First-principles data

compound & case & method & remark & ΔE_vac (adsorbate-covered minus adsorbate-free surface) [eV] \\
\hline
H/Si(100)-(2×1) (1 ML, one H per dimer atom) & adsorbed product of the step Si-H* + Hf(NEt2)4 → Si-Hf(NEt2)3* + HNEt2, adsorbate coverage of 0.85 per nm² & r²SCAN on r²SCAN+rVV10 geometries & the product may have lower forms & -0.87 \\
amorphous SiO₂ surface at a coverage of 4.1 OH per nm² & intact adsorbed SiMe3(OEt), adsorbate coverage of 0.69 per nm² & r²SCAN on r²SCAN+rVV10 geometries & one small patch, and a learned potential made the glass; the surface is metastable, as it has a lower form & -0.25 \\